Calculations on the (11-21) surface of CaCu5-type YCu5 in P6/mmm with DFT (r2SCAN) yield a work function φ of 3.93 eV.
Calculations on Y2Ge in Cmcm with DFT-PBEsol yield a magnetization M of 0.00 Bohr magnetons per atom.
With hybrid DFT (HSE06), we obtain for rhombohedral SmKS2 in R-3m, rhombohedral (remark: 4f levels left out) a calculated minimum direct band gap of 3.75 eV.
Calculations on wurtzite MgS in P63mc with DFT-PBEsol yield an algebraically smallest principal piezoelectric strain constant under a polar-axis field of -7.9 pC/N, a largest squared coupling factor of the thickness-shear mode of 12.9 %, a maximum effective transverse piezoelectric coefficient e31,f of 0.67 C/m², a largest ratio of the squared effective piezoelectric coefficient e31,f to the absolute permittivity of 6.3 GPa and a clamped-film sensing figure of merit of 9.5 GV/m.
Calculations on ABW-type FeCsSiO4 with DFT (r2SCAN) yield an absorption length at 30.4 nm (TDDFT) of 27.7 nm, an absorption length at 58.4 nm (TDDFT) of 7.9 nm, a TDDFT reflectance at 30.4 nm of 0.52 % and a TDDFT reflectance at 58.4 nm of 13.4 %.
Calculations on D03 NbTi3 with DFT (r2SCAN) yield a transport spin polarization (negative if minority spins dominate) of 0.00 %, a lowest intraband plasma frequency over all polarization directions of 3.85 eV, a max. eigenvalue of the ω_p tensor of 3.85 eV, an electron mean free path–resistivity product λρ_0 of 11.3 10⁻¹⁶ Ω m², a resistivity × electron MFP, best axis of 11.3 10⁻¹⁶ Ω m² and a ρ_0λ along the worst transport axis of 11.3 10⁻¹⁶ Ω m².
With DFT (r2SCAN), we obtain for orthorhombic NiMn2 in Pnma, orthorhombic a highest magnetic moment on any atom of 3.70 μB, a saturation magnetic polarisation J_s of 0.00 T, a magnitude of the spin polarisation of the Fermi-level density of states of 0.00 % and an energy change from FM to the most stable non-FM ordering of -59 meV per magnetic atom.
With r²SCAN+U, we obtain for triclinic Zn5O10As2 in P-1, triclinic a G of 36 GPa and an elastic modulus (E) of 92 GPa.